First-principles data

We ran r2SCAN on LaAu4Ge2 [Cmmm] and found that its mass density is 12.67 g cm⁻³, its energy above the lowest-energy combination of other phases is 13 meV atom⁻¹, its cohesive energy is 4.09 eV per atom and its DOS(E_F) is 0.29 per eV per atom. We ran r2SCAN on the Mn-Al compound Mn3Al4 [Immm] and found that its bulk modulus B_0 is 73 GPa. When a (110) slab of ZnMnSi2O6 [C2/c] is calculated with r²SCAN+U, the γ_surf is 0.90 J m⁻². When Ag2HgGeS4 [Pc] is calculated with HSE06, the theoretical VBM–CBM gap is 1.54 eV. We ran r2SCAN on scandium titanium nitride (ScTi3N4) [Cmmm] and found that its magnetic moment is 0.00 μ_B/atom. When the Gd-Zn compound Gd6Zn23 [Fm-3m] is calculated with r²SCAN+rVV10, the volume is 17.1 Å^3/atom. We ran HSE06 on Mg2CdO3 [Cmc21] and found that its theoretical smallest valence-to-conduction band separation at the same k-point is 3.55 eV, its mass density is 4.42 g cm⁻³ and its energy above the lowest-energy combination of other phases is 62 meV atom⁻¹. When ordered Ta0.25Nb0.75C [Pm-3m] is calculated with r²SCAN+rVV10, the ΔE_f is -0.68 eV per atom.